DFT results

Calculations on Al(CH3)2BrCl* + ScBr2* -> Al(CH3)BrCl* + Sc(CH3)Br2* on Al/Sc-terminated Al3Sc (111) with RPBE//rev-vdW-DF2 (remark: this method puts whole depositions too far uphill) yield a ΔrE for separately adsorbed species of -0.25 eV.